CuZn2GaTe4 [I-42m] by r2SCAN+rVV10 => r2SCAN-BTE κ_l ∥ a at 300 K 13.11 W/mK, r2SCAN lattice thermal conductivity κ_L in the b direction at 300 K from the phonon Boltzmann equation 13.11 W/mK, c-axis phonon thermal conductivity κ_ph at T = 300 K (Boltzmann transport equation, r²SCAN meta-GGA) 13.01 W/mK, r2SCAN BTE mean free path Λ_50 at 50% thermal conductivity accumulation at 300 K 186.7 nm, direction-averaged phonon thermal conductivity of the isotopically pure crystal at 300 K from the Boltzmann transport equation with r2SCAN 13.42 W/mK, four-phonon (4ph) share of scattering among the phonons responsible for heat transport at 300 K from the Peierls–Boltzmann equation in r2SCAN 16.5 %
(133)-oriented Ni2P4Sr surface [Fddd, no. 70], treated as non-magnetic by DFT-r2SCAN => vacuum work function 3.99 eV